Simulation summary

Crystal  Case  Functional  Si-Cl distance at the transition state (a bond that the reaction forms) [Å]  Si-H distance at the transition state (a bond that the reaction forms) [Å]  Chlorine–hydrogen separation in the transition state for the bond that breaks [Å]  TS bond distance of the Si–Si bond cleaved in the reaction [Å]  Lower limit of the transition-state imaginary vibrational frequency [cm⁻¹]
Si(111):H (1 H per top Si)  etch step (*Si)3Si(NH2) + HCl(g) → (*Si)2SiCl(NH2) + *SiH (HCl breaking the Si-Si back bond), simulation cell of 1.15 nm²  r2SCAN+rVV10  3.03  1.71  1.93  2.73  483